- BaLaCuBO5 in P4bm, In substituting for Cu, 1 in 4: DFT-PBEsol density of states within about 0.4 eV of the Fermi level 0.045 states/eV per atom